DFT results

Within r2SCAN+rVV10, a surface O atom (bonded to 2 Al, and to W of the adsorbate; 0.1 Å below the adsorbate-free surface's top heavy atom) beside reacted WF6 (split into F5W (on Al and O) and F (on Al)) on bare amorphous Al2O3 (coverage 0.90 per nm²) (remark: one small patch, and a learned potential made the glass; other products may be lower) is found to have a smallest bonded O–Al distance of 1.86 angstrom, a longest O–Al bond of 2.01 angstrom and a surface–adsorbate O–W bond length of 1.89 angstrom.